DFT results

Formula	Symmetry	Functional	Ferroelectric double-well depth [meV/atom]	Energy barrier for polarization reversal [meV/atom]
MoZn3O6	#146	r²SCAN+U, an upper bound	27.7	27.7
tetragonal PTO	#99	r²SCAN, an upper bound	29.7	29.7
In5CuK4Se10	#2	r²SCAN+rVV10, an upper bound	0.0	0.0
K3Bi3Ti4V2O18	P2	r²SCAN, an upper bound	61.7	61.7
Bi2ZnTiO6 (bismuth zinc titanate)	#7	r²SCAN, an upper bound	33.0	103.5
Sn5P12S5	#6	r²SCAN+rVV10, an upper bound	6.3	17.6